Calculated properties

We ran DFT (r2SCAN) on WMo (space group #67) and found that its N(E) within ~0.2 eV of E$_F$ is 0.488 states/eV per atom and its mean magnitude of the group velocity on the Fermi surface is 7.488 10⁵ m/s.